Computed values

formula & symmetry & case & theory & remark & result \\
\hline
WMo$_{3}$Se$_{4}$Te$_{4}$ & - & neutral tellurium vacancy defect (VTe) (site 2 of 4) in a sheet, 72-atom simulation cell & HSE06 & doubtful & electron affinity 4.36 eV \\
Cu$_{5}$Al$_{4}$(110) & I4/mmm & 22.2 Å thick film & HSE06 & doubtful & density of electronic states g(E) within roughly 0.2 eV on either side of the Fermi level 0.244 states/eV per atom \\
HfAsP & P4/nmm & (100) surface, 7.2 Å film & HISS & - & calculated E$_{gap}$ 0.00 eV \\
Fe$_{7}$Ir(100) & I4/mmm & 8.0 Å thick film & HSE06 & - & calculated E$_{gap}$ 0.00 eV \\
CoAu2AgIn & P3m1 & (11-20) surface, 6.5 Å film & HISS & - & calculated E$_{gap}$ 0.00 eV \\
Cs2TeCl4Br2 & I4/mmm & (100) surface, 15.1 Å film & HSE06 & - & calculated E$_{gap}$ 3.21 eV \\
ThRuSi$_{3}$(100) & I4mm & 8.4 Å thick film & HSE06 & - & calculated E$_{gap}$ 0.00 eV \\
Ga$_{4}$PAs$_{2}$Sb & P$\bar{4}$2m & neutral arsenic-on-antimony antisite (AsSb), 32-atom simulation cell & DD-r²SCANH & - & calculated maximum gap around the Fermi energy 0.980 eV; calculated energy separation between the highest filled and lowest empty states 0.980 eV \\
Sc$_{2}$ZrGaN & P4/mmm & neutral interstitial nitrogen (N$_{\mathrm{i}}$), 40-atom host supercell, chemical potentials taken from the elemental phases & PET-MAD-S 1.6 (machine-learned potential) & - & defect formation enthalpy ΔH$_{f}$ -2.15 eV \\
TeS2 & C2 & Bi substituting for S, 1 in 16 & LDA & doubtful: it includes the strain energy of another functional's geometry & ΔE$_{sub}$ 0.36 eV \\
SiGe & P-6m2 & neutral Ge vacancy (site 2 of 3), 36-atom cell & TM & doubtful: the moment doesn't fit the electron count, so bands are partly filled on this k-mesh & calculated energy separation between the highest filled and lowest empty states 0.000 eV \\
Ru$_{2}$CoNi$_{3}$Al$_{6}$ & P3m1 & neutral cobalt vacancy defect (VCo), 48-atom host supercell, chemical potentials taken from the elemental phases & PBEsol & - & defect formation enthalpy ΔH$_{f}$ 1.33 eV \\
Ba$_{2}$TiMnSe$_{6}$ & - & thin (10$\bar{1}$0)-oriented layer, approximately 12 Å thick & LDA & not the ground state & net magnetic moment μ 0.28 μB/atom \\
AlICl$_{6}$ & P2$_{1}$ & tellurium substituting for iodine (TeI), substitution level 1/6 & rVV10 & - & calculated energy separation between the highest filled and lowest empty states 0.655 eV \\
SnGe$_{9}$Si$_{6}$ & R3m & neutral tin-on-silicon antisite (SnSi) (site 5 of 6), 48-atom host supercell, chemical potentials taken from the elemental phases & HSE06 & doubtful: it includes the strain energy of another functional's geometry & defect formation enthalpy ΔH$_{f}$ 0.21 eV \\
MgIn$_{2}$Se$_{4}$ & I$\bar{4}$ & mercury substituting for indium (HgIn) (site 1 of 2), substitution level 1/10 & PBEsol & - & ΔE$_{sub}$ 1.89 eV \\